Simulation summary

free-standing HfO2 slab (parent phase: tetragonal P42/nmc, orientation: (100), cation layers: 8), indices referred to a 3.6 × 3.6 × 5.2 Å cell, 1 × (2 N substituting for 3 O) per 37 Å² surface cell on each side / PBEsol on r2SCAN+rVV10 geometries (remark: not checked against measurements) / bulk energy of the parent phase with respect to monoclinic P21/c bulk 134.8 meV per cation
a free-standing (111) film of 2 cation layers cut from polar orthorhombic (Pca21) ZrO2, polar axis c, 1×2 cell, with 1 × (O²⁻ added on the positive face and O²⁻ taken off on the negative face) per 92 Å² cell, faces named by its polarization as cut / one-shot HSE06 on r2SCAN+rVV10 orbitals and geometries (remark: not checked against measurements) / bulk energy of the parent phase with respect to monoclinic P21/c bulk 62.4 meV per cation